| compound | system | method | remark | stable net charge throughout the forbidden gap of the 4H polytype of SiC [e] |
|---|---|---|---|---|
| Ge on Si's site near the interface of SiO2 on the polar faces of 4H-SiC | 1.1 Å into the amorphous SiO2 from interface 2, the C face, (000-1), of 4H-SiC against SiO2, at a site bonded to 1 C + 3 O | DFT-HSE06 | one site in one model; shallow levels aren't counted | 0.00 |